Calculated properties

vdW-DF-C09 predicts that the RbCsSb₂S₄ (100) surface [C2] (11.8 Å thick film) has an ionization energy of 4.35 eV. DFT (PBEsol) predicts that the ordered Ga₀.₅Al₀.₅P (001) surface [P2₁/m] (12.9 Å thick film) has an ionization energy of 5.09 eV. DFT (r2SCAN) predicts that the TlAsSe₃ (100) surface [P2₁] (14.3 Å thick film) has an ionization energy of 4.87 eV. DFT (r2SCAN) gives Al substituting for Mo (site 3 of 3) in a sheet of W2Mo3S2Se8 (1 in 6) an ionization energy of 5.35 eV.